{"compound": "(010)-oriented monoclinic SrPt₂SnAs surface", "space_group": "P2₁/m, no. 11", "system": "8.9 Å film", "method": "DFT-LDA", "work function φ [eV]": 4.0}
{"compound": "monoclinic VPt₂SSe₅", "space_group": "Cm, no. 8", "method": "rVV10", "magnetic moment [μB/atom]": 0.1}
{"compound": "(112̄0)-oriented hexagonal NbAuAl surface", "space_group": "P6̄m2, no. 187", "system": "13.1 Å film", "method": "HSE", "density of electronic states g(E) within roughly 0.2 eV on either side of the Fermi level [states/eV per atom]": 0.340}
{"compound": "tetragonal Mg₂Au₂Ag", "space_group": "P4/mbm, no. 127", "system": "neutral magnesium-on-silver antisite defect (Mg_Ag), 30-atom cell", "method": "r²SCAN+SOC", "density of electronic states g(E) within roughly 0.4 eV on either side of the Fermi level [states/eV per atom]": 0.277}
{"compound": "hexagonal Ca₆Pd₂Ge", "space_group": "P6̄2m, no. 189", "method": "MACE-MPA-0 (machine-learned potential)", "E_f [eV atom⁻¹]": -0.5}
{"compound": "Mg4Pd5Bi", "space_group": "P4/mmm", "method": "DFT-LDA", "remark": "doubtful: it includes the strain energy of another functional's geometry", "E_f [eV atom⁻¹]": -0.6}
{"compound": "SrInP", "system": "slab model of the (100) surface, about 7 Å thick (on the ordered crystal's own axes), with Ba for the outermost Sr", "method": "WC", "work function φ [eV]": 3.1}
{"compound": "orthorhombic YRh₂Bi₂", "space_group": "Pmmn, no. 59", "system": "neutral bismuth self-interstitial (Biᵢ), 30-atom cell, from the pure elements", "method": "MS1", "remark": "doubtful: it includes the strain energy of another functional's geometry", "defect formation enthalpy ΔHf [eV]": 1.9}
{"compound": "(110)-oriented orthorhombic RbAlS₂ surface", "space_group": "Ama2, no. 40", "system": "7.8 Å film", "method": "GGA-PBEsol", "computed minimum vertical band gap [eV]": 2.561}
{"compound": "monoclinic Al₇GeC₄O₄", "space_group": "Cm, no. 8", "system": "close pair", "method": "r²SCAN", "remark": "doubtful", "pair interaction energy E_int (negative values indicate attraction) [eV]": -0.831}
{"compound": "tetragonal Rh₂CuSi", "space_group": "P4/mmm, no. 123", "system": "gallium-on-silicon substitution (Ga_Si), 1 in 8", "method": "r²SCAN+SOC", "remark": "doubtful: it includes the strain energy of another functional's geometry", "substitutional energy [eV]": 0.6}
{"compound": "monoclinic Sc₃AlSe₄Te₂", "space_group": "C2, no. 5", "method": "GW (G0W0 from r²SCAN)", "computed bandgap energy [eV]": 1.7}
{"compound": "La3B2N4", "system": "(100) film, about 7 Å thick, with Ce for the outermost La", "method": "r²SCAN", "remark": "doubtful", "work function φ [eV]": 2.8}
{"compound": "Y4Zr3O12", "space_group": "P-1", "system": "V substituting for Zr (site 2 of 2), 1 in 6", "method": "HISS", "computed largest gap near EF [eV]": 4.429, "computed occupied-unoccupied gap [eV]": 4.429, "net magnetic moment of the simulation cell (spin only) [Bohr magnetons]": 1, "largest single-site spin moment (m_max) [Bohr magnetons]": 0.835}
{"compound": "hexagonal Co₃Si", "space_group": "P6₃/mmc, no. 194", "system": "aluminum-on-silicon substitution (Al_Si), 1 in 6", "method": "r²SCAN+rVV10", "density of electronic states g(E) within roughly 0.4 eV on either side of the Fermi level [states/eV per atom]": 0.910, "spin polarization near EF [%]": -61.34, "net magnetic moment of the simulation cell (spin only) [Bohr magnetons]": 23.46, "largest single-site spin moment (m_max) [Bohr magnetons]": 1.429}
{"compound": "Ta3VFe4P4", "space_group": "Pm", "method": "r²SCAN", "density ρ [g/cc]": 10.70, "mean distance to the closest neighbouring atom [Å]": 2.322, "cell parameter a [Å]": 6.037, "lattice parameter b [Å]": 3.545, "lattice parameter c [Å]": 6.822, "cell angle beta (conventional cell) [deg]": 90.20}